When interstitial P diffusion in α-quartz silicon(IV) oxide in P3_221, trigonal (path: the lowest for long-range travel along one line, charge -1) is calculated with DFT-HSE06 (remark: a rival form or path lies close; not checked against measurements), the activation volume for migration (positive when the barrier increases with pressure) is -21.9 Å^3, the rate of change of the diffusion barrier with equibiaxial tensile strain in the (001) plane is 94 meV/%, the min. dE_m/dε over orientations (uniaxial stress ∥ [100], tensile ε > 0) is 26 meV/% and the max. dE_m/dε over orientations (uniaxial stress ∥ [100], tensile ε > 0) is 62 meV/%.
We ran HSE06 on r2SCAN geometries on an O atom (bonded to 1 Ga and 2 Zn; 3.93 Å from the defect) at interstitial H (charge +1; as a hydroxyl; nearest metals Zn at 2.3 Å, Zn at 2.3 Å, Zn at 2.5 Å, In at 2.6 Å and Ga at 2.9 Å) in InGaZnO4 with an amorphous structure (remark: such values missed their lab check; a learned potential made the glass; the sign means little, as η is near 1) and found that its ¹⁷O QCC (C_Q) is 3.14 MHz.